DFT results

Calculations on CuPt-ordered In2PAs with HSE06 yield a computed widest gap in the density of states around EF of 0.926 eV and a computed electronic gap between occupied and empty levels of 0.926 eV.